{"compound": "gas-phase dissociation Ru(cod)(CO)3⁺ → Ru(cod)(CO)2⁺ + CO", "system": "cod: 1,5-cyclooctadiene", "method": "ωB97M-V//ωB97X-D3(BJ)", "remark": "not checked against measurements", "dissociation energy at 0 K [eV]": 0.99}